Computed values

Within PBEsol ΔSCF on r²SCAN+rVV10 geometries, a surface Hf atom (bonded to 6 O, and to F of the adsorbate; 3.1 Å below the adsorbate-free surface's top heavy atom) beside reacted ClF3 (split into ClF (with no bond to the surface) and 2 × F (on Hf)) on amorphous HfO₂ with 6.7 OH groups/nm² (surface coverage 0.84 nm⁻²) (remark: its lab check passed, but had no case like this; one small patch, and a learned potential made the glass; its calibration, in a metal, may not carry over; other products may be lower; less sure for a transition metal in a compound) is found to have a binding energy E_b of the hafnium 4f7/2 level with respect to the vacuum level of the surface without adsorbates (calibrated to one measured line) of 20.46 eV.